ScAu4 in I4/m, r2SCAN structure by PBEsol + Boltzmann transport with a constant relaxation time (remark: the same calculation in r2SCAN missed its lab check on Hall coefficients for a constant mean free path; a component's sign depends on the scattering that is assumed) → weak-field ordinary Hall coefficient at 295 K with the magnetic field along the a axis 1.65 ×10⁻¹⁰ m³/C, weak-field ordinary Hall constant at 295 K for a c-axis field (positive if hole-like) -1.08 ×10⁻¹⁰ m³/C, direction-averaged ordinary low-field Hall coefficient RH at 295 K (negative for electrons) 0.737 ×10⁻¹⁰ m³/C
Cu5Sn2Te7 in C2, r2SCAN structure, axes b < c < a by LAK + Boltzmann transport with a constant relaxation time (remark: the same calculation in r2SCAN missed its lab check on Hall coefficients for a constant mean free path; without dispersion, so weakly bound layers or chains may lie too far apart) → direction-averaged ordinary low-field Hall coefficient RH at 295 K (negative for electrons) 17.1 ×10⁻¹⁰ m³/C